compound & space group & method & result \\
\hline
Ba$_{2}$InNbO$_{6}$ & Fm-3m & r²SCAN & density 6.70 g/cm³; energy above competing phases -75 meV/atom; cohesive energy 5.90 eV/atom \\
KPtHfTe$_{3}$ & P2$_{1}$/m & r²SCAN & density 7.28 g/cm³; energy above competing phases 75 meV/atom; cohesive energy 4.19 eV/atom; states at Fermi level 0.29 per eV per atom \\
Sr$_{3}$SnSe$_{4}$ & Fmm2 & r2SCAN+rVV10 & net moment 0.00 μB/atom \\
Li$_{2}$Y$_{2}$CdTe$_{5}$ & P3m1 & HSE & theoretical least direct gap 2.52 eV \\